| crystal | space group | system | expt. | theory | remark | result |
|---|---|---|---|---|---|---|
| WMoN | P2/m, #10 | +1.5% shear strain between [010] and [100] | - | r2SCAN meta-GGA | - | density of states within about 0.2 eV of the Fermi level 0.528 states/eV per atom; energy relative to the unstrained cell 0.936 meV/atom; shear stress 1.569 GPa |
| LuAlO₃ | I4/mcm, #140 | - | - | GGA-PBE | without LO-TO splitting | highest zone-center phonon frequency 795 cm-1 |
| ordered Cd₀.₅Zn₀.₅Te | Pmm2, #25 | +1% biaxial strain in the (001) plane | - | GGA-PBEsol | - | hole mass (harmonic mean over directions) 0.151 m_e |
| alpha-WB | - | - | a = 3.11, c = 16.92 Å (tetragonal), density = 16 g/cm³ (α, tetragonal, theoretical density) | DFT-LDA | - | lattice constant a 3.101 Å; lattice constant c 16.78 Å; density 16.03 g/cm³; mean distance to the nearest neighbour 2.083 Å; shortest distance from B to its first shell of neighbours 1.868 Å; longest distance from B to its first shell of neighbours 1.868 Å |
| cubic ZnS | - | -3.6% biaxial strain in the (001) plane | - | GGA-PBE | - | energy relative to the unstrained cell 16.41 meV/atom; mean in-plane stress, positive in tension -3.556 GPa |
| ZrSiO₄ | Cmmm, #65 | - | - | WC | - | calculated smallest direct gap 1.390 eV |
| B1 LaSe | - | - | - | GGA-PBE | without LO-TO splitting | highest zone-center phonon frequency 176 cm-1 |
| Ba₂TiSnO₆ | Fm3̄m, #225 | +0.75% biaxial strain in the (110) plane | - | GGA-PBE | - | calculated band gap 2.6 eV |
| Zn₂CuGeO₄ | R3m, #160 | - | - | SevenNet-0 (machine-learned potential) | - | formation energy -1.1 eV/atom |
| Ga₂AlAs₃ | I4̄m2, #119 | - | - | GGA-PBEsol | - | bulk modulus 70 GPa |
| Ge₇C | Pmn2₁, #31 | - | - | DFT-LDA | - | elastic Debye temperature 397.2 K |
| ZrSi₅N₈ | Pm, #6 | - | - | GFN1-xTB (tight binding) | - | hole mass (harmonic mean over directions) 2.100 m_e; shear modulus (Hill average) 52.44 GPa; Young's modulus (Hill average) 141.2 GPa; Poisson's ratio (Hill average) 0.346; longitudinal speed of sound in a polycrystal 8.109 km/s |